Computed values

gallium nitride (GaN), V_Ga-F_N complex, charge +2, spin 3/2, about Cs symmetry, nucleus: Ga with 4 N at 1.93 to 1.94 Å, 1.94 Å from the atom with the most spin, mean of 2 alike by DD-PBE0 on HSE06 geometries (remark: a state with opposed spins is lower; the ground state is unsure; the isotropic part lacks core polarization) → isotropic hf interaction constant a of ⁶⁹Ga -32.0 MHz, dipolar hyperfine coupling T(⁶⁹Ga) (A∥ = A_iso + 2T) 1.17 MHz